formula, symmetry, case, theory, remark, result
gas-phase reaction Ta(NtBu)(OtBu)3 → Ta(NtBu)(OH)(OtBu)2 + Me2C=CH2, -, -, transition-state theory on PBE0-D3(BJ), not checked against measurements, log10 of the high-pressure rate constant in s⁻¹ (200 °C) -11.2; log10 of the high-pressure rate constant in s⁻¹ (300 °C) -6.7; log10 of the high-pressure rate constant in s⁻¹ (400 °C) -3.5
"fluorinated β-Ga2O3(010), θ(F) = 11.6 nm⁻²", -, "ligand transfer F* + Al(CH3)3 → CH3* + AlF(CH3)2, which hands CH3 to a top Ga atom (originally bonded to 3 F and 2 O), lateral cell area of 1.37 nm²", rev-vdW-DF2//r2SCAN+rVV10, "r2SCAN+rVV10 missed its lab check on barriers; the saddle may be that of another motion; the surface is metastable, as it has a lower form", "transition-state energy (relative to the separated reactants) -1.99 eV; reverse barrier (from the adsorbed products) 0.61 eV; overall barrier (largest rise from any state to a later one, desorption included) 1.26 eV"
the gas-phase dissociation SiF2I2⁻ → SiFI2 + F⁻, -, -, ωB97M-V//ωB97X-D3(BJ), not checked against measurements, dissociation energy at 0 K 4.49 eV
tetragonal HfNi2Si2, I4/mmm, -, PBEsol + Boltzmann transport, the same calculation in r2SCAN missed its lab check, "electron mean free path at 295 K, as ρλ over the phonon-limited resistivity (along a) 7.72 nm; electron mean free path at 295 K, as ρλ over the phonon-limited resistivity (along c) 8.53 nm; current-weighted electron mean free path at 295 K (along a) 8.69 nm; current-weighted electron mean free path at 295 K (along c) 9.37 nm"
"wz-AlN:Ca,Ta with 25% Ca and 12.5% Ta as percentages of all cation sites", -, "zero pressure, one Al30Ca12Ta6N48 SQS, single-domain state", GGA-PBEsol, not checked against measurements, elastic constant C11 224 GPa; elastic constant C12 112 GPa; elastic constant C13 91 GPa; elastic constant C33 128 GPa; elastic constant C44 64 GPa
a-InZnO (In:Zn = 1:3), -, "In atom (bonded to 5 O; 3.04 Å from the defect) at interstitial H (charge +1; as a hydroxyl; nearest metals Zn at 2.3 Å, Zn at 2.4 Å, Zn at 2.5 Å, Zn at 2.6 Å and Zn at 2.7 Å)", LAK on r2SCAN geometries, "such values missed their lab check, which had only other elements; a learned potential made the glass", quadrupole coupling C_Q of ¹¹⁵In 105 MHz
diamond cubic Si, -, "complex of substitutional B and substitutional In, charge -1, spin 1/2, about C3v symmetry, nucleus: Si with 4 Si at 2.36 Å, 6.33 Å from the atom with the most spin, mean of 3 alike", PBEsol on HSE06 geometries, the isotropic part lacks core polarization, isotropic ²⁹Si hyperfine coupling a -2.28 MHz; axial ²⁹Si hyperfine coupling b (A∥ = a + 2b) -1.54 MHz
gaseous GaH2I, -, name: dihydridoiodogallium, binary-encounter-Bethe (BEB) theory on Hartree-Fock orbitals with an ωB97M-V threshold, not checked against measurements, peak total electron-impact ionization cross section 9.16 Å²; electron energy at the peak of the ionization cross section 58 eV
wurtzite AlN, P63mc, "C on Al's site, charge +1, no free-carrier scattering, 1e20 defects/cm³, 300 K, relaxation-time approximation", HSE06 (partly with r2SCAN force constants) + T-matrix and Boltzmann transport, the same calculation in r2SCAN missed its lab check on dopants that give free carriers; the defect's scattering is probably a little low, phonon frequency (below which 50% of the heat is carried) 4.1 THz; phonon mean free path (below which 50% of the heat is carried) 520 nm
gas-phase dissociative electron attachment e⁻ + Mg(iPr)Cl → Mg(iPr)⁻ + Cl, -, -, PBE0-D3(BJ)//ωB97X-D3(BJ), not checked against measurements, thermochemical threshold energy at 0 K 3.85 eV
"free-standing SnO2 in the rutile structure (P42/mnm, (101) slab, thickness = 6 cation layers)", -, "under +2% biaxial strain, clean surfaces", one-shot HSE06 on r2SCAN+rVV10 orbitals and geometries, not checked against measurements, "surface energy (mean of both faces, relative to the equally strained crystal) 1.68 J/m²; energy relative to the bulk rutile (P42/mnm) phase without strain 524.8 meV per cation; energy of the equally strained crystal that it was cut from relative to the bulk rutile (P42/mnm) phase without strain 29.5 meV per cation"
OH-terminated amorphous HfO2 (6.7 OH nm⁻²), -, "reaction [C4H4N]* + Hf(NMe2)4 → NMe2* + [C4H4N]Hf(NMe2)3 (Hf(NMe2)4 = tetrakis(dimethylamido)hafnium) at a full inhibitor layer of pyrrole (bound by pyrrole + OH* → C4H4N* + H2O; 3.3 per nm²), 1.19 nm² supercell, gas pressure 10 Pa", transition-state theory on ωB97M-V//r2SCAN+rVV10, "not checked against measurements; from a constrained structure, not a true saddle; one patch of a glass that a learned potential made; the constraint may raise the top; with estimated vibrations", log10 of the rate constant of the reaction from the adsorbed state in s⁻¹ (250 °C) -5.4